| Crystal | Symmetry | System | Method | Remark | Result |
|---|---|---|---|---|---|
| CNH on MnP-type RhSi(011), Si-terminated, in the b < a < c axis setting | - | - | RPBE//rev-vdW-DF2 | the same calculation in rev-vdW-DF2 missed its lab check | formation energy w.r.t. CH$_4$(g) + NH$_3$(g) + H$_2$(g) 2.83 eV |
| rock-salt Ga$_{0.75}$Sc$_{0.25}$N doped with 16.7 at.% Lu (cation basis) | - | no applied stress, one SQS realization with cell contents Ga$_{28}$Sc$_{12}$Lu$_8$N$_{48}$ | r²SCAN | not checked against measurements | a 4.409 angstrom |
| α-quartz SiO$_2$ | - | (N$_{\mathrm{O}}$ + B$_{\mathrm{Si}}$) complex, charge +1, C1 symmetry, local vibrational mode: the 3rd highest of 3, shared by the defect's N and B, in a phonon gap | r²SCAN | its lab check passed, but had no case like this | harmonic vibrational frequency 994 cm^-1; ω$_{harm}$ (defect B: ¹¹B → ¹⁰B) 1008 cm^-1; harmonic LVM frequency (defect nitrogen as ¹⁵N instead of ¹⁴N) 981 cm^-1 |
| clean amorphous InGaZnO$_4$ | - | N atom (bonded to 2 C and Si, and to Zn of the surface) of intact adsorbed SiMe3(NMe2), adsorbate coverage of 0.86 per nm² | HSE06 ΔSCF on r2SCAN+rVV10 geometries | not checked against measurements; one small patch, and a learned potential made the glass | N 1s binding energy shift vs. N bound to 2 C and Si in gas-phase DMATMS 1.68 eV |
| a-HfO$_2$ with 6.7 OH/nm² | - | etch step HF(g) → F (on 1 Hf) + H (on 1 O) (HF splitting its H-F bond, starting over Hf and O), in-plane supercell area: 1.19 nm2 | rev-vdW-DF2//r2SCAN+rVV10 | not checked against measurements; one patch of a glass that a learned potential made | ΔE‡ relative to the adsorbed state 0.25 eV; E$_{TS}$ relative to the separated reactants -0.57 eV; activation energy of the reverse reaction 0.32 eV |
| Nb(CO)$_4$* → Nb(CO)$_3$* + CO* on Si-terminated NbSi$_2$(10-12) | - | - | harmonic transition-state theory on rev-vdW-DF2 | this method missed its lab check on barriers; the surface itself rearranges | log10(k$_f$/s⁻¹) at 200 °C 7.3; log10(k$_f$/s⁻¹) at 300 °C 8.5; log10(k$_f$/s⁻¹) at 400 °C 9.3 |
| an isolated pair of neutral Br and Hf atoms | - | lowest electronic state found, relative to the separate atoms | scalar-relativistic CCSD(T) | not checked against measurements | pair interaction energy at an interatomic distance of 0.6 Å 1567.1 eV; pair interaction energy at an interatomic distance of 0.7 Å 868.5 eV; pair interaction energy at an interatomic distance of 0.8 Å 515.1 eV; pair interaction energy at an interatomic distance of 0.9 Å 319.8 eV; pair interaction energy at an interatomic distance of 1 Å 203.4 eV |
| e + HfFCl$_2$ → Cl + HfFCl+ + 2e (dissociative ionization, gas phase) | - | - | B2GP-PLYP-D3(BJ)//ωB97X-D3(BJ) | not checked against measurements | thermodynamic energy threshold E$_{thr}$ at 0 K 12.74 eV |
| ferroelectric o-phase (Pca21) HfO$_2$ (001) layer between two grounded Cu (111) contacts | - | 8 cation layers, mismatch taken up by straining the fcc Cu, abrupt interfaces, no domain walls, P = 0 taken at cubic fluorite | RPBE on r2SCAN+rVV10 geometries | the same calculation in HSE06 missed its lab check; the electrode is strained by up to 5.3% | electron barrier Φ$_e$ at the interface with negative bound polarization charge 2.36 eV; conduction-band offset from the electrode Fermi level (P toward the interface) 2.59 eV; p-type SBH (polarization away from the interface) 2.24 eV; E$_F$ − E$_V$ at the interface that the polarisation points towards 2.01 eV |
| breaking of the silicon-silicon bond in SiH$_2$(SiH$_3$)-SiH$_3$ (a molecular model of silicon) by the HF$_2$⁻ ion in water | - | plus 3 explicit H2O, etchant conc. 1 M, proceeding associatively | DLPNO-CCSD(T)/CBS//B3LYP-D4 plus ωB97M-V/SMD solvation | this method missed its lab check; rough, as its top isn't a saddle | Δ‡G at 25 °C (greatest increase from the reactants or any preceding local minimum) 118.5 kJ mol⁻¹; log10 of the per-bond transition state theory rate in s⁻¹ at 25 °C in 1 M etchant -8.0 |
| H interstitial in an amorphous Ga-Zn mixed oxide (Ga:Zn = 1:2 by moles of metal) | - | site mean | HSE | a learned potential made the glass; not checked against measurements; in r2SCAN it would probably ionise first at some sites | minimum single-hop migration barrier of H among metal sites, q = -1 0.82 eV |
| breakup of the free negative ion InCl$_3$(CO)⁻ into InCl$_2$(CO) and Cl⁻ fragments | - | - | ωB97M-V//ωB97X-D3(BJ) | not checked against measurements; the ion is at best metastable | dissociation energy (T = 0 K) 2.24 eV |
| fourth transition state in the aqueous cleavage of the Si-N bond of Si(NH2)2-NH in the ring Si(NH2)2NH(SiH2NH)2 (a cluster model of silicon nitride) by HF with H3O⁺ | - | 3 further explicit waters, etchant at 1 mol/L, its parts already together, associative path; at this point: 2 H transfers | B3LYP-D4/C-PCM | - | silicon–nitrogen separation along the bond to the leaving group 1.863 angstrom; imaginary frequency (absolute value) 775 cm^-1 |
| cyclo[CH(SiCl)CHCHCHCH](ads) on CoSi(100), Co/Si-terminated | - | - | optB88-vdW//rev-vdW-DF2 | the same calculation in rev-vdW-DF2 missed its lab check | formation energy referenced to gas-phase HCl, SiH$_4$, CH$_4$ and H$_2$ 3.15 eV |
| aqueous cleavage of the Sb-O bond of Sb(OH)2-OSb(OH)2 (a cluster model of the native oxide of a III-V compound of Sb) by water | - | associative route in pure H₂O, 3 explicit waters in addition to the reactants | ωB97M-V/SMD//B3LYP-D4 | this method missed its lab check; the change with temperature is unreliable | Δ‡G at 80 °C (greatest increase from the reactants or any preceding local minimum) 89.0 kJ mol⁻¹; log10 of the Eyring rate constant per bond (s⁻¹) in pure water at 80 °C -0.3; Δ‡G at 160 °C (greatest increase from the reactants or any preceding local minimum) 104.6 kJ mol⁻¹; log10 of the Eyring rate constant per bond (s⁻¹) in pure water at 160 °C 0.3 |
| Ru(0001)-p(2×2)-O (θ = 1/4, hcp sites) | - | surface Ru atom (bonded to 9 Ru, and to N of the adsorbate; 1.1 Å below the adsorbate-free surface's top heavy atom) beside the adsorbed product of the step SiMe3(NMe2) → SiMe3* + NMe2*, adsorbate coverage of 0.99 per nm² | r2SCAN+rVV10 | the product may have lower forms | Ru-Ru bond length (min) 2.54 angstrom; maximum Ru–Ru bond length 2.80 angstrom; Ru–N(ads) bond length 2.14 angstrom |
| In-substituted rutile TiO$_2$ with interstitial hydrogen (8-f.u. supercell, 2 In_Ti, 2 H_i) | - | lowest arrangement found, stress-free, space group Ima2, the ideal rutile cell's axes a ≤ b | GGA-PBEsol | the same calculation in r2SCAN+rVV10 missed its lab check; undoped rutile TiO2 comes out much too soft | soft TO mode frequency for E ∥ a 219 cm^-1; soft phonon frequency for polarization along b 219 cm^-1; soft TO mode frequency for E ∥ c 141 cm^-1; relative contribution of the soft mode to the lattice dielectric constant along a 0.58; soft-mode fraction of the ionic dielectric constant along b 0.58; Δε$_{soft}$/ε$_{ion}$ along c 0.19 |
| reaction Si(NH$_2$)$_3$(OSiH$_3$) + H$_3$PO$_4$ → Si(NH$_2$)$_3$(OP(O)(OH)$_2$) + SiH$_3$(OH) in aqueous solution | - | 1 M undissociated species in pure water, implicit solvent only | DLPNO-CCSD(T)/CBS//B3LYP-D4 plus ωB97M-V/SMD solvation | checked against only a few measurements | Gibbs free energy of reaction at 25 °C -26.2 kJ mol⁻¹ |
| aqueous [MoO3(C3H4O3)]²⁻ | - | distorted trigonal bipyramidal, singlet, ligand bound by 1 alcohol O and 1 carboxyl O; ligand, in any protonation state: L-lactate | ωB97M-V/SMD//B3LYP-D4 with no outer waters | - | Mo charge in Knizia's intrinsic atomic orbital scheme 1.82 e; intrinsic atomic orbital charge on the L-lactate ligand -1.33 e; mean IAO partial charge per oxo oxygen -0.83 e |
| gaseous cyclo[C(CH3)CH2CH2CHCHCH] | - | 10 Pa diluted in 100 Pa N$_2$ | unimolecular rate theory on ωB97M(2)//PBE0-D3(BJ) | the same calculation in ωB97M-V missed its lab check on main-group rates; faster routes may be missing | log10 of an upper bound on the total one-step unimolecular decomposition rate in s⁻¹ at 100 °C -27.6; log10 of an upper bound on the total one-step unimolecular decomposition rate in s⁻¹ at 200 °C -18.2; log10 of an upper bound on the total one-step unimolecular decomposition rate in s⁻¹ at 300 °C -12.1; log10 of an upper bound on the total one-step unimolecular decomposition rate in s⁻¹ at 400 °C -7.7; temperature where the upper bound to the summed rate of one-step unimolecular decomposition pathways equals 0.01 s⁻¹ 600 °C |
| polar orthorhombic (Pca21) HfO$_2$ with Fe on 6.25% of the cation sites and compensating vacancies on 1.56% of the O sites | - | no applied stress, one SQS realization with cell contents Hf$_{30}$Fe$_2$O$_{63}$ | GGA-PBEsol | not checked against measurements | a 5.220 angstrom; b lattice parameter 5.010 angstrom; c 5.046 angstrom |
| clean (010) surface of β-Ga$_2$O$_3$ | - | C atom (in C5HF6O2; bonded to 3 F and C; C-F 1.33 to 1.35 Å, C-C 1.56 Å) of reacted hexafluoroacetylacetone (enol) (split into C5HF6O2 (on Ga and O) and H (on O)), adsorbate coverage of 0.73 per nm² | HSE06 ΔSCF on r2SCAN+rVV10 geometries | its lab check passed, but had no case like this; the surface is metastable, as it has a lower form; other products may be lower | binding energy E$_b$ of the carbon 1s level with respect to the vacuum level of the surface without adsorbates (calibrated to one measured line) 297.68 eV |
| the gas-phase dissociative electron attachment e⁻ + TaFCl4 → TaFCl3⁻ + Cl | - | - | ωB97M-V//ωB97X-D3(BJ) | not checked against measurements; far from the other functionals; spin-contaminated | thermodynamic energy threshold E$_{thr}$ at 0 K 1.76 eV |
| hexagonal NbReSi | P-62m, #189 | r2SCAN-optimized geometry | GGA-PBEsol | - | a-axis ρ₀λ figure of merit in the constant-mean-free-path approximation 25.5 ×10⁻¹⁶ Ω m²; product of bulk resistivity and electron mean free path for current along c, with constant mean free path 11.0 ×10⁻¹⁶ Ω m²; constant-mean-free-path ρλ (harmonic mean over the three principal axes) 17.7 ×10⁻¹⁶ Ω m² |